First-principles data

Task: estimate the r²SCAN result for hexagonal Dy3Co11B4 (space group No. 191).
Answer: mean Dy Bader volume 14.6 Å³, mean Co Bader volume 12.2 Å³ and mean B Bader volume 8.3 Å³

Q: What does r²SCAN give for monoclinic CuZn2AsO6 (space group No. 15)?
A: The mean Cu Bader volume is 8.1 Å³, the mean Zn Bader volume is 10.2 Å³, the mean As Bader volume is 5.9 Å³ and the mean O Bader volume is 11.7 Å³.

Q: What does r²SCAN give for tetragonal BaNi2As2 (space group I4/mmm)?
A: The mean Ba Bader volume is 26.1 Å³, the mean Ni Bader volume is 13.6 Å³ and the mean As Bader volume is 23.6 Å³.

Q: What does r²SCAN give for LaCuGa (space group C2/m)?
A: The mean La Bader volume is 23.0 Å³, the mean Cu Bader volume is 19.6 Å³ and the mean Ga Bader volume is 22.0 Å³.

Task: estimate the r²SCAN result for monoclinic Na7Ga2P5 (space group No. 11).
Answer: mean Na Bader volume 9.9 Å³, mean Ga Bader volume 15.7 Å³ and mean P Bader volume 36.5 Å³

Task: estimate the r²SCAN result for monoclinic Th2Te3O11 (space group No. 14).
Answer: mean Th Bader volume 17.0 Å³, mean Te Bader volume 14.3 Å³ and mean O Bader volume 13.0 Å³

Task: estimate the r²SCAN result for chalcopyrite ZnSiP2 (space group I-42d).
Answer: mean Zn Bader volume 14.2 Å³, mean Si Bader volume 8.7 Å³ and mean P Bader volume 26.4 Å³

Task: estimate the r²SCAN result for trigonal Mn3ZnCN (space group No. 164).
Answer: mean Mn Bader volume 9.5 Å³, mean Zn Bader volume 15.9 Å³, mean C Bader volume 9.8 Å³ and mean N Bader volume 10.0 Å³

Task: estimate the r2SCAN+rVV10 result for triclinic C10H14B2Cl4CuN2O4 (space group No. 2).
Answer: mean N Bader volume 13.1 Å³, mean H Bader volume 3.9 Å³, mean Cu Bader volume 11.8 Å³, mean B Bader volume 1.9 Å³, mean C Bader volume 10.7 Å³ and mean O Bader volume 17.9 Å³

Q: What does r2SCAN+rVV10 give for monoclinic Ga3AsTe2Se (space group No. 8)?
A: The mean Ga Bader volume is 16.9 Å³, the mean As Bader volume is 29.0 Å³, the mean Te Bader volume is 37.8 Å³ and the mean Se Bader volume is 34.5 Å³.

Q: What does r²SCAN give for AcAlOsO6 (space group P312)?
A: The mean Al Bader volume is 3.2 Å³, the mean Ac Bader volume is 22.4 Å³, the mean Os Bader volume is 10.1 Å³ and the mean O Bader volume is 14.0 Å³.

Q: What does r²SCAN give for triclinic Eu2Mo4O15 (space group No. 2)?
A: The mean Eu Bader volume is 14.9 Å³, the mean Mo Bader volume is 10.5 Å³ and the mean O Bader volume is 16.2 Å³.

Task: estimate the r²SCAN result for Ca3Ga8 (space group Immm).
Answer: mean Ca Bader volume 14.9 Å³ and mean Ga Bader volume 23.7 Å³

Task: estimate the r2SCAN+U+rVV10 result for rhombohedral K2MnSnI6 (space group No. 148).
Answer: mean K Bader volume 24.0 Å³, mean Mn Bader volume 13.8 Å³, mean Sn Bader volume 24.9 Å³ and mean I Bader volume 52.0 Å³

Q: What does r²SCAN give for monoclinic Sr2AgSbO6 (space group No. 14)?
A: The mean Ag Bader volume is 15.7 Å³, the mean Sr Bader volume is 16.6 Å³, the mean Sb Bader volume is 9.2 Å³ and the mean O Bader volume is 13.9 Å³.

Q: What does r²SCAN give for Y3ScZn2 (space group Pmc21)?
A: The mean Y Bader volume is 19.7 Å³, the mean Sc Bader volume is 16.6 Å³ and the mean Zn Bader volume is 35.6 Å³.

Q: What does r²SCAN give for Bi3NbO7 (space group C2221)?
A: The mean Bi Bader volume is 18.2 Å³, the mean Nb Bader volume is 9.1 Å³ and the mean O Bader volume is 14.3 Å³.

Q: What does r²SCAN give for rhombohedral RuPd2Pt2 (space group No. 166)?
A: The mean Ru Bader volume is 13.3 Å³, the mean Pd Bader volume is 14.7 Å³ and the mean Pt Bader volume is 15.6 Å³.

Task: estimate the r²SCAN result for YAu2Zn (space group Fm-3m).
Answer: mean Y Bader volume 13.9 Å³, mean Au Bader volume 24.6 Å³ and mean Zn Bader volume 15.0 Å³

Q: What does r2SCAN+rVV10 give for PbPdBr5 (space group C2/c)?
A: The mean Pb Bader volume is 26.2 Å³, the mean Pd Bader volume is 15.3 Å³ and the mean Br Bader volume is 33.6 Å³.

Task: estimate the r²SCAN result for La16Al13 (space group P-62m).
Answer: mean La Bader volume 27.4 Å³ and mean Al Bader volume 29.3 Å³

Task: estimate the r²SCAN result for tetragonal CoPt4Be (space group No. 123).
Answer: mean Co Bader volume 9.7 Å³, mean Pt Bader volume 17.1 Å³ and mean Be Bader volume 1.8 Å³

Task: estimate the r2SCAN+rVV10 result for monoclinic TlUOBr4 (space group No. 12).
Answer: mean Tl Bader volume 30.4 Å³, mean U Bader volume 17.6 Å³, mean O Bader volume 15.8 Å³ and mean Br Bader volume 36.2 Å³

Task: estimate the r²SCAN result for tetragonal FePd4Cu4 (space group No. 139).
Answer: mean Fe Bader volume 10.5 Å³, mean Pd Bader volume 15.7 Å³ and mean Cu Bader volume 11.4 Å³